DFT results

Ti3SiC2 (P63/mmc), Mn on C's site by r2SCAN -> net Bader charge of manganese -0.58 e, local magnetic moment on Mn 1.17 μ_B, relaxation volume 9.1 Å³, minimum Mn-Ti distance 1.96 Å, minimum Mn-C distance 2.12 Å
single interstitial Mn atom in a-Al2O3, for q = +3, averaged over cells with only the lowest-energy site of each counted by r2SCAN (remark: a learned potential made the glass) -> Mn Bader charge 1.77 e, total spin moment M_tot 4 μ_B
Cu (Fm-3m), (100) cleavage through a layer of substitutional Mn on Cu sites, Mn at the cleaved surface after relaxation, Mn areal density 3.92 nm⁻², i.e. 1 per 4 in-plane primitive cells, uncharged cell, interlayer spacing 1.79 Å at the cut by r2SCAN -> net Bader charge of manganese 0.68 e, minimum Mn-Cu distance 2.543 Å, height of manganese relative to the outermost substrate atom 0.24 Å, local magnetic moment on Mn 4.13 μ_B